Ir2InCd in P4/mmm, tetragonal; PBEsol; elastic constant C13: 169.3 GPa; elastic constant C33: 241.0 GPa; elastic constant C44: 111.8 GPa; Poisson's ratio (Hill average): 0.335; longitudinal speed of sound in a polycrystal: 4.336 km/s; transverse speed of sound in a polycrystal: 2.163 km/s
NaZn2AlTe4 in I-42m, tetragonal; HSE06; elastic constant C13: 32.18 GPa; elastic constant C33: 48.17 GPa; elastic constant C44: 18.09 GPa; Poisson's ratio (Hill average): 0.338; longitudinal speed of sound in a polycrystal: 3.527 km/s; transverse speed of sound in a polycrystal: 1.747 km/s
BaLaTe2 in R-3m, rhombohedral; vdW-DF-cx; elastic constant C13: 39.92 GPa; elastic constant C33: 63.42 GPa; elastic constant C44: 42.27 GPa; Poisson's ratio (Hill average): 0.290; longitudinal speed of sound in a polycrystal: 3.625 km/s; transverse speed of sound in a polycrystal: 1.972 km/s
KLiBe2As2 in P-3m1, trigonal; PBEsol; elastic constant C13: 23.75 GPa; elastic constant C33: 21.32 GPa; elastic constant C44: 23.83 GPa; Poisson's ratio (Hill average): 0.186; longitudinal speed of sound in a polycrystal: 4.854 km/s; transverse speed of sound in a polycrystal: 3.014 km/s
TiZn2Ge in P4/mmm; HSE06; elastic constant C13: 63.78 GPa; elastic constant C33: 188.2 GPa; elastic constant C44: 70.36 GPa; Poisson's ratio (Hill average): 0.250; longitudinal speed of sound in a polycrystal: 5.397 km/s; transverse speed of sound in a polycrystal: 3.115 km/s
ZnTl2SiP4 in I-42m, tetragonal; rev-vdW-DF2; elastic constant C13: 50.15 GPa; elastic constant C33: 92.42 GPa; elastic constant C44: 44.74 GPa; Poisson's ratio (Hill average): 0.278; longitudinal speed of sound in a polycrystal: 4.402 km/s; transverse speed of sound in a polycrystal: 2.440 km/s
Pb2SrS3 in P-3m1; r²SCAN; elastic constant C13: 42.20 GPa; elastic constant C33: 86.21 GPa; elastic constant C44: 44.96 GPa; Poisson's ratio (Hill average): 0.261; longitudinal speed of sound in a polycrystal: 4.025 km/s; transverse speed of sound in a polycrystal: 2.288 km/s
BaTiN2 in P4/nmm, tetragonal; GAM; elastic constant C13: 52.42 GPa; elastic constant C33: 111.4 GPa; elastic constant C44: 36.95 GPa; Poisson's ratio (Hill average): 0.284; longitudinal speed of sound in a polycrystal: 5.386 km/s; transverse speed of sound in a polycrystal: 2.956 km/s